Calculated properties

Q: What does DFT (PBEsol) give for thortveitite-type In2Si2O7?
A: The mean distance from the In site to its 5 nearest neighbours is 2.161 Å.

Q: What does DFT (PBEsol) give for InAl3O6 (space group Cm)?
A: The mean distance from the In site to its 5 nearest neighbours is 2.086 Å.